{"formula": "GaB2P3", "sg": "P3m1", "case": "+1.6% equibiaxial strain in (0001), other strain components zero", "xc": "r2SCANh", "calculated E_g (direct) [eV]": 1.980, "strain energy per atom [meV/atom]": 6.863, "average in-plane stress (tensile positive) [GPa]": 4.807}
{"formula": "In2Al3P5", "sg": "I-4m2", "xc": "EV93", "orientationally averaged effective hole mass (harmonic average) [m_0]": 0.337}
{"formula": "Ca2PtCu3", "sg": "R-3m", "xc": "r²SCAN", "cell volume per atom [Å³ per atom]": 17.2}
{"formula": "wurtzite manganese monotelluride", "xc": "PBEsol+DMFT", "remark": "not the ground state", "maximum PM-phase persistent d-shell moment [Bohr magnetons]": 4.826, "maximum instantaneous local moment of a d shell [Bohr magnetons]": 4.844}